{"formula": "ScAuO2", "sg": "R-3m", "xc": "HSE", "calculated direct band gap [eV]": 3.029}
{"formula": "zinc telluride (ZnTe)", "case": "P = 4 GPa", "xc": "DD-r2SCANH", "calculated direct band gap [eV]": 2.883, "experiment": "ZnTe (F-43m) at ambient pressure: band gap 2.2 eV (approximate)"}
{"formula": "cristobalite-type PNO", "sg": "I212121", "case": "biaxially strained by +1% in the (010) plane", "xc": "WC", "calculated direct band gap [eV]": 5.592}
{"formula": "Tl2ZnGeS4", "sg": "I-42m", "case": "lattice parameters set to Tl2CdGeS4 values", "xc": "HSE", "calculated direct band gap [eV]": 1.608}
{"formula": "ordered CdS0.4Se0.6", "sg": "R-3m", "xc": "HISS+SOC", "calculated direct band gap [eV]": 1.160}
{"formula": "ZrSnGe2O8", "sg": "Imm2", "xc": "r²SCAN", "calculated direct band gap [eV]": 2.362}
{"formula": "In3NO3", "sg": "R-3m", "xc": "DFT-LDA", "remark": "doubtful: the gap is so narrow that the bands may be crossed or inverted", "calculated direct band gap [eV]": 0.094}
{"formula": "ZnZrO3", "sg": "R-3", "case": "on the lattice of ZnTiO3", "xc": "PBE0", "calculated direct band gap [eV]": 6.361}
{"formula": "beta-cristobalite-type germanium(IV) oxide", "sg": "I-42d", "xc": "GLLB-SC", "calculated direct band gap [eV]": 7.147, "experiment": "GeO2 (rutile, P42/mnm): band gap 4.6 eV"}
{"formula": "ordered CuIn0.5Al0.5Se2", "sg": "I-4", "xc": "HSE", "calculated direct band gap [eV]": 1.503}
{"formula": "ScYO3", "sg": "R-3", "case": "on the lattice of ScInO3", "xc": "HSE", "calculated direct band gap [eV]": 6.486}
{"formula": "ordered BCl1.5I1.5", "sg": "Pm", "case": "P = 4.5 GPa", "xc": "evGW0@r2SCAN", "calculated direct band gap [eV]": 4.708}
{"formula": "La2WN4", "sg": "Fddd", "xc": "HSE", "calculated direct band gap [eV]": 2.617}
{"formula": "HfSnPtSe6", "sg": "Cm", "xc": "evGW@r2SCAN", "calculated direct band gap [eV]": 1.931}
{"formula": "BeZn3S4", "sg": "R3m", "case": "ε_[1-100] = +2.4%, uniaxial", "xc": "PBE0", "calculated direct band gap [eV]": 4.399}
{"formula": "Pb2Sn2HgS5", "sg": "Cm", "xc": "HSE", "calculated direct band gap [eV]": 1.033}